Simulation summary

With HSE06-D3(BJ)//r2SCAN+rVV10, we obtain for the reaction CoCp(CO)2 → Co(C5H5)(CO)* + CO (CoCp(CO)2 = dicarbonyl(cyclopentadienyl)cobalt) at a full inhibitor layer of bis(dimethylamino)dimethylsilane (bound by SiMe2(NMe2)2 + H* → SiC4H12N* + C2H7N; 0.7 per nm²) on methylated amorphous SiO2 as a model for SiOCH, with 2.8 Si–CH3 nm⁻² and 1.4 OH nm⁻² (1.45 nm² cell) (remark: not checked against measurements; its electronic state is in doubt; one patch of a glass that a learned potential made; the slab may have a lower form) a transition-state energy relative to the separated reactants of 1.75 eV, an Ea from the adsorbed state of 2.36 eV and a ΔE‡ shift of the TS level by the inhibitor (inhibited − uninhibited, best site on each) of 0.67 eV.